First-principles data

1. N diffusion along the Σ7 (321)[-111] symmetric tilt grain boundary in bcc Mo: DFT (r2SCAN) (remark: this method missed its lab check) segregation energy relative to the most stable site in bulk Mo (negative = favourable) -1.73 eV